DFT results

1. gaseous AsCl2(NEtMe)⁻, doublet, anion of: dichloro(ethylmethylamino)arsine: ωB97X-D3(BJ) Hirshfeld charge on the As atom 0.17 e, least positive Hirshfeld charge on one Cl atom -0.48 e, most positive Hirshfeld charge on one Cl atom -0.45 e, Hirshfeld charge on the ethylmethylamido ligand -0.24 e, Hirshfeld spin population on the As atom 0.75, lowest Hirshfeld spin population on one Cl atom 0.05
2. single gas-phase pair of neutral C and La atoms, lowest state found, E(AB) − E(A) − E(B): scalar-relativistic MP2 (remark: not checked against measurements) interaction energy (1.2 Å apart) 18.47 eV, interaction energy (1.3 Å apart) 8.910 eV, interaction energy (1.4 Å apart) 2.998 eV, interaction energy (1.5 Å apart) -0.626 eV, interaction energy (1.6 Å apart) -2.795 eV
3. α-cristobalite SiO2(101) slab with single (Q3) silanols at a coverage of 4.9 nm⁻², C atom (in C7H15N2, which has no bond to the surface; bonded to H and 2 C) of reacted N,N'-dimethyl-2,4-pentanediimine (enamine) (turned into C7H15N2 (with H from the slab, with no bond to the surface)), adsorbed at an areal density of 0.61/nm²: HSE06 ΔSCF on r²SCAN+rVV10 geometries (remark: not checked against measurements; other products may be lower) core-level C 1s binding-energy shift (relative to C bonded to H and 2 C in gaseous Hnacnac) 1.21 eV
4. HCOOH adsorbed on silicon (100)-(2×1) terminated with one H per dimer atom, coverage 0.85 per nm², reacted: CH3O2 (with H from the surface, on Si): RPBE-D3//r²SCAN+rVV10 (remark: not checked against measurements; other products may be lower) reactive adsorption energy from the gas (negative if exothermic) -0.81 eV
5. uncovered TiN(100) compared with amorphous SiO2 having an OH density of 4.1 nm⁻², initial uptake of methoxo(methyl)bis(methylcyclopentadienyl)hafnium with no inhibitor, precursor pressure of 10 Pa: transition-state theory on rev-vdW-DF2//r²SCAN+rVV10 (no better than guessing on published processes) (remark: this method missed its lab check on sticking probabilities; first steps on ideal surfaces, not a film's selectivity; one patch of a glass that a learned potential made; the limits are for a further step that takes 1 s or no time; the reference surface relaxed to a lower form; the slab has a lower form; this approach missed its lab check on selectivity; uptake on TiN(100) may be too high) lower limit of log10 of the uptake rate on TiN(100) over that on SiO2 (150 °C) -6.9, lower limit of log10 of the uptake rate on TiN(100) over that on SiO2 (250 °C) -8.8, lower limit of log10 of the uptake rate on TiN(100) over that on SiO2 (350 °C) -9.5, upper limit of log10 of the uptake rate on TiN(100) over that on SiO2 (150 °C) -4.0, upper limit of log10 of the uptake rate on TiN(100) over that on SiO2 (250 °C) -3.9, upper limit of log10 of the uptake rate on TiN(100) over that on SiO2 (350 °C) -3.4
6. bare (101) surface of anatase TiO2, ordered monolayer of the phosphonic acid C12H27O3P (R-PO(OH)2 → RPO3H* + H*, R = dodecyl, H* on a surface anion), Γ = 5.17 molecules nm⁻², 2/cell: r²SCAN+rVV10 on rev-vdW-DF2 geometries (remark: this kind of calculation missed its lab check; such changes were mostly too negative; protons moved, so the layer isn't quite the equation's product) change in work function on coating (the step in the vacuum level, with no band bending) -1.40 eV
7. amorphous carbon-doped silicon oxide (SiCOH) with a methyl/Si molar ratio of two thirds (represented by Si27C18O45H54), reaction Si-CH3 + HCl → Si-Cl + CH4 of one molecule with one Si-CH3 bond, average of 3 typical bonds: rev-vdW-DF2 on r²SCAN+rVV10 geometries (remark: the same calculation in r2SCAN+rVV10 missed its lab check on reaction energies; the glass is a bond-switching model) reaction energy (from the free gas and the empty glass, with the by-product removed to the gas, negative if favourable) -1.00 eV
8. wurtzite GaN with Sc on 50% of the cation sites, (0001) film at +2% biaxial strain, one quasi-random Ga24Sc24N48 cell, single domain: r2SCAN (remark: not checked against measurements) elastic constant C11 254 GPa, elastic constant C12 140 GPa, elastic constant C13 123 GPa, elastic constant C33 125 GPa, elastic constant C44 96 GPa